{"formula": "interstitial O near the interface of orthorhombic HfO2(100) on amorphous SiO2", "case": "1.2 Å into the amorphous SiO2 from interface 1, bonded to 2 O at charge +2, bonded to 1 Hf + 1 Si at charge -2", "xc": "DFT-HSE06", "remark": "one site in one model; includes a wider rearrangement of the stack; the defect moves or rebonds away from this site; its depth differs with its charge; this method missed its lab check", "+1/0 trap level above the valence band edge of amorphous SiO2 [eV]": 2.33, "(+1/0) charge transition level below the CBM of amorphous SiO2 [eV]": 5.15}
{"formula": "C interstitial near the interface of SiO2 on both c-plane faces of 4H-SiC (model no. 3)", "case": "depth 1.3 Å in the amorphous SiO2 from interface 1 with the Si-face (0001) 4H-SiC, bonds to 1 O and 1 Si when charged +2, to 1 O and 2 Si when charged -2", "xc": "DFT-HSE06", "remark": "one site in one model; one charge is only metastable; includes a wider rearrangement of the stack; this method missed its lab check", "-1/-2 trap level above the valence band edge of amorphous SiO2 [eV]": 5.97, "(-1/-2) charge transition level below the CBM of amorphous SiO2 [eV]": 1.50}